First-principles data

Q: What does HSE06 on r²SCAN geometries give for an O atom (bonded to 2 In and 2 Zn; 3.11 Å from the defect) at an O vacancy holding one H (charge +1; as H on metal; the missing O was bonded to 3 In and 1 Zn; nearest metals In at 2.1 Å, In at 2.3 Å, In at 2.4 Å, Zn at 2.4 Å and Zn at 3.0 Å) in amorphous InGaZnO4 (remark: such values missed their lab check; a learned potential made the glass)?
A: The nuclear quadrupole coupling constant C_Q of ¹⁷O is 4.27 MHz.

Q: What does HSE06 on r²SCAN geometries give for an O atom (bonded to 1 In, 2 Ga and 1 Zn; 3.60 Å from the defect) at an O vacancy holding one H (charge +1; as H on metal; the missing O was bonded to 2 In and 1 Ga; nearest metals In at 2.0 Å, In at 2.2 Å, Ga at 2.9 Å, In at 3.3 Å and In at 3.9 Å) in amorphous phase of In-Ga-Zn-O with 4:1:1 cation stoichiometry (remark: such values missed their lab check; a learned potential made the glass; includes a lasting rearrangement of the glass)?
A: The nuclear quadrupole coupling constant C_Q of ¹⁷O is 4.82 MHz.

Task: estimate the HSE06 on r²SCAN geometries result for an O atom (bonded to 2 In and 2 Zn; 2.85 Å from the defect) at an O vacancy holding one H (charge -1; as H on metal; the missing O was bonded to 1 In and 2 Zn; nearest metals Zn at 1.8 Å, Zn at 2.0 Å, In at 2.2 Å, In at 3.2 Å and Zn at 3.3 Å) in amorphous indium zinc oxide with an atomic In:Zn ratio of 1:2 (remark: such values missed their lab check; a learned potential made the glass; it may ionize in a larger cell; metals trap two of the electrons, and in HSE06 such forms are almost never as stable as charge +1).
Answer: nuclear quadrupole coupling constant C_Q of ¹⁷O -4.22 MHz

Task: estimate the HSE06 on r²SCAN geometries result for an O atom (bonded to 2 In and 2 Zn; 3.82 Å from the defect) at interstitial H (charge -1; as a hydroxyl; nearest metals Zn at 2.4 Å, Zn at 2.6 Å, Zn at 2.7 Å, Zn at 2.7 Å and Zn at 2.9 Å) in amorphous In-Zn oxide (In:Zn = 1:1) (remark: such values missed their lab check; a learned potential made the glass; it may ionize in a larger cell; metals trap two of the electrons, and in HSE06 such forms are almost never as stable as charge +1; includes a lasting rearrangement of the glass).
Answer: nuclear quadrupole coupling constant C_Q of ¹⁷O -1.39 MHz

Q: What does r²SCAN give for an O atom (bonded to 2 In and 1 Ga; 3.80 Å from the defect) at interstitial H (charge +1; as a hydroxyl; nearest metals In at 2.4 Å, In at 2.5 Å, In at 2.6 Å, Ga at 3.1 Å and In at 3.1 Å) in amorphous In-Ga-Zn oxide (In:Ga:Zn = 3:1:1) (remark: such values missed their lab check; a learned potential made the glass; the sign means little, as η is near 1)?
A: The nuclear quadrupole coupling constant C_Q of ¹⁷O is 3.48 MHz and the quadrupolar asymmetry is 0.91.

Task: estimate the LAK on r²SCAN geometries result for an O atom (bonded to 1 In and 3 Zn; to 2 In and 2 Zn without the defect; 3.83 Å from the defect) at an O vacancy holding two H (charge 0; as two H on metals; the missing O was bonded to 1 In and 3 Zn; nearest metals Zn at 1.8 Å, In at 2.1 Å, Zn at 2.1 Å, Zn at 2.6 Å and Zn at 3.5 Å) in amorphous phase of In-Ga-Zn-O with 1:1:2 cation stoichiometry (remark: such values missed their lab check; a learned potential made the glass).
Answer: nuclear quadrupole coupling constant C_Q of ¹⁷O -1.87 MHz

Task: estimate the r²SCAN with semicore states result for an O atom (bonded to 2 Ga and 1 Zn at 1.86 to 1.93 Å) in amorphous gallium zinc oxide with an atomic Ga:Zn ratio of 1:1 (defect-free, quenched sample 2) (remark: such values missed their lab check; a learned potential made the glass).
Answer: nuclear quadrupole coupling constant C_Q of ¹⁷O 4.82 MHz

Q: What does HSE06 on r²SCAN geometries give for an O atom (neighbours Ga at 1.82 Å (which has 4 O), Zn at 2.00 Å (4 O), Zn at 2.09 Å (5 O), Ga at 2.14 Å (5 O); 3.15 Å from the defect) at an O vacancy holding two H (charge 0; as two H on metals; the missing O was bonded to 2 Ga and 1 Zn; nearest metals Ga at 1.8 Å, Zn at 2.0 Å, Zn at 2.5 Å, Zn at 2.6 Å and Zn at 3.5 Å) in amorphous Ga-Zn oxide (Ga:Zn = 1:2) (remark: such values missed their lab check; a learned potential made the glass; includes a lasting rearrangement of the glass)?
A: The nuclear quadrupole coupling constant C_Q of ¹⁷O is -3.13 MHz and the quadrupolar asymmetry is 0.22.

Task: estimate the LAK on r²SCAN geometries result for an O atom (bonded to 1 In, 1 Ga and 2 Zn; 2.61 Å from the defect) at an O vacancy holding one H (charge +1; as H on metal; the missing O was bonded to 1 In, 2 Ga and 1 Zn; nearest metals Ga at 1.8 Å, Zn at 1.9 Å, In at 2.6 Å, Ga at 2.9 Å and Ga at 3.3 Å) in amorphous phase of In-Ga-Zn-O with 1:3:6 cation stoichiometry (remark: such values missed their lab check; a learned potential made the glass; includes a lasting rearrangement of the glass).
Answer: nuclear quadrupole coupling constant C_Q of ¹⁷O 4.82 MHz